Simulation summary

oxygen on Al(111) at -4.5% strain
functional: r2SCAN (VASP, cutoff ev: 650, free layers: 2, k points: 16, layers: 4)
O adsorption energy at 1/4 ML: -4.47 eV
upright O vibration at 1/4 ML: 446 cm⁻¹

oxygen adsorbed on a single atomic layer of aluminum on ruthenium (0001) subjected to +0.5% strain
functional: the mean of r2SCAN and BEEF-vdW
O adsorption energy at 1/4 ML: -4.58 eV
upright O vibration at 1/4 ML: 476 cm⁻¹
energy of swapping the top two layers under oxygen: 1.2 eV/atom

oxygen on Ru(0001)
functional: the mean of r2SCAN and BEEF-vdW
O adsorption energy at 1/4 ML: -2.86 eV
O adsorption energy from 1/4 to 1/2 ML: -2.26 eV
O adsorption energy from 1/2 to 1 ML: -1.68 eV
change in work function at 1/4 ML: 0.25 eV
upright O vibration at 1/4 ML: 481 cm⁻¹
energy of swapping the top two layers under oxygen: 0.00 eV/atom

O on Fe/Rh/Fe(110) (ε = +3%)
functional: the mean of r2SCAN and BEEF-vdW
O adsorption energy at 1/4 ML: -3.43 eV
energy of swapping the top two layers under oxygen: 0.48 eV/atom

O/Pt(111) at +7.5% strain
functional: the mean of r2SCAN and BEEF-vdW
O adsorption energy at 1/4 ML: -1.61 eV
O adsorption energy from 1/4 to 1/2 ML: -1.25 eV
O adsorption energy from 1/2 to 1 ML: -0.33 eV
change in work function at 1/4 ML: 0.17 eV
upright O vibration at 1/4 ML: 358 cm⁻¹
energy of swapping the top two layers under oxygen: 0.00 eV/atom

oxygen on a monolayer of Rh on Rh on Os(0001)
functional: r2SCAN (our DFT code, free layers: 2, k points: 16, layers: 4)
O adsorption energy at 1/4 ML: -2.40 eV
O adsorption energy from 1/4 to 1/2 ML: -1.87 eV

O on the W(110)-supported Tc monolayer with an interlayer of Ir (slab strained by -4%)
functional: the mean of r2SCAN and BEEF-vdW
O adsorption energy at 1/4 ML: -5.87 eV

O on Al/Mg/Al(111) (ε = +7.5%)
functional: the mean of r2SCAN and BEEF-vdW
O adsorption energy at 1/4 ML: -4.44 eV
O adsorption energy from 1/4 to 1/2 ML: -4.74 eV
energy of swapping the top two layers under oxygen: -0.046 eV/atom

O on Ru/Rh/Ru(0001) (ε = -2%)
functional: the mean of r2SCAN and BEEF-vdW
O adsorption energy at 1/4 ML: -2.81 eV
change in work function at 1/4 ML: 0.25 eV
energy of swapping the top two layers under oxygen: 0.11 eV/atom

O/Y(0001) at +2% strain
functional: RPA (VASP)
O adsorption energy at 1/4 ML: -6.65 eV

oxygen adsorbed on a single atomic layer of aluminum on iridium (111) subjected to +4% strain
functional: PET-MAD (a learned potential)
O adsorption energy at 1/4 ML: -5.19 eV
O adsorption energy from 1/4 to 1/2 ML: -5.81 eV
O adsorption energy from 1/2 to 1 ML: -6.62 eV
upright O vibration at 1/4 ML: 464 cm⁻¹

oxygen on a monolayer of Ni on Cu(111) at -1% strain
functional: the mean of r2SCAN and BEEF-vdW
O adsorption energy at 1/4 ML: -2.58 eV
change in work function at 1/4 ML: 0.74 eV
energy of swapping the top two layers under oxygen: 0.34 eV/atom

oxygen on Tc(0001) at +1% strain
functional: r2SCAN (VASP, free layers: 2, k points: 12, layers: 4)
O adsorption energy at 1/4 ML: -3.85 eV
O adsorption energy from 1/4 to 1/2 ML: -3.60 eV

O/W(110) at +2% strain
functional: BEEF-vdW (VASP, free layers: 3, k points: 12, layers: 7)
O adsorption energy at 1/4 ML: -4.01 eV
change in work function at 1/4 ML: 0.05 eV

O on the Ru(0001)-supported Pt monolayer with an interlayer of Ir (slab strained by +3.5%)
functional: r2SCAN (VASP, k points: 12)
O adsorption energy at 1/4 ML: -0.92 eV
O adsorption energy from 1/4 to 1/2 ML: -0.54 eV

oxygen adsorbed on a single atomic layer of rhenium on iridium (111) subjected to -3.5% strain
functional: the mean of r2SCAN and BEEF-vdW
O adsorption energy at 1/4 ML: -3.09 eV
O adsorption energy from 1/4 to 1/2 ML: -2.99 eV
energy of swapping the top two layers under oxygen: 0.32 eV/atom